First-principles data

* Al$_{9}$LaY$_{2}$ [C2/m, #12]: optB88-vdW density of states within about 0.4 eV of the Fermi level 0.496 states/eV per atom
* Bi$_{2}$IrO$_{6}$ [Pc, #7], Sn-on-Bi substitution (site 2 of 2), 12.5% Sn substitution: LDA (remark: doubtful: the cells may differ in a second way, such as a distortion that only some of them made, so their differences needn't come from the stated change) density of states within about 0.4 eV of the Fermi level 0.514 states/eV per atom
* SbSc$_{5}$Te$_{5}$ [P-1, #2], neutral Te vacancy (site 2 of 3), supercell of 33 atoms: r²SCAN+SOC density of states within about 0.4 eV of the Fermi level 0.475 states/eV per atom
* ordered In$_{2}$SSe$_{0.5}$Te$_{1.5}$ [Imm2, #44]: r2SCAN density of states within about 0.4 eV of the Fermi level 0.337 states/eV per atom
* Ni3Pt5Si4 [I-42m]: r2SCAN density of states within about 0.4 eV of the Fermi level 0.380 states/eV per atom, shear modulus (Hill average) 48.62 GPa, Young's modulus (Hill average) 135.4 GPa, energy of mixing from Pt2Si and Ni2Si in the I4/mmm structure -22.95 meV/atom, Poisson's ratio (Hill average) 0.393, longitudinal speed of sound in a polycrystal 4.741 km/s
* Ta2PtAl3 [P63/mmc]: HSE06 density of states within about 0.4 eV of the Fermi level 0.268 states/eV per atom
* NaLaFeWO6 [P21], Lu substituting for La, 1 in 4: PBEsol density of states within about 0.4 eV of the Fermi level 0.265 states/eV per atom, spin polarisation near the Fermi level -99.63 %, net spin moment of the cell 16 μB, largest spin moment on one atom 3.473 μB
* GeSi7C2 [P1]: r2SCAN density of states within about 0.4 eV of the Fermi level 0.043 states/eV per atom
* BBa$_{2}$Pd$_{6}$Sb [C2/m, #12]: PBEsol density of states within about 0.4 eV of the Fermi level 0.505 states/eV per atom
* Cu$_{4}$NbRh [F-43m, #216]: AM05 density of states within about 0.4 eV of the Fermi level 0.410 states/eV per atom
* Al$_{3}$Fe$_{2}$Si [Fd-3m, #227], Sn-on-Fe substitution, 1 out of 8: SCAN density of states within about 0.4 eV of the Fermi level 0.471 states/eV per atom
* VHf2Se4S2 [C2/m]: r2SCAN density of states within about 0.4 eV of the Fermi level 0.358 states/eV per atom, spin polarisation near the Fermi level 70.49 %, largest spin moment on one atom 1.372 μB
* AlCNb$_{2}$ MAX phase, Fe-on-Al substitution, 12.5% Fe substitution: r2SCAN density of states within about 0.4 eV of the Fermi level 0.378 states/eV per atom, spin polarisation near the Fermi level 0.45 %, largest spin moment on one atom 3.229 μB
* Co$_{3}$N [P6$_{3}$22, #182], B-on-N substitution, 1 out of 6: PBEsol density of states within about 0.4 eV of the Fermi level 1.261 states/eV per atom, spin polarisation near the Fermi level -45.69 %, net spin moment of the cell 15.67 μB, largest spin moment on one atom 0.994 μB
* D019 Ir$_{3}$W, Cu-on-W substitution, 1 out of 6: HISS density of states within about 0.4 eV of the Fermi level 0.290 states/eV per atom
* B$_{4}$InSb$_{5}$ [Cm, #8], neutral B vacancy (site 2 of 2), supercell of 30 atoms: LDA density of states within about 0.4 eV of the Fermi level 0.205 states/eV per atom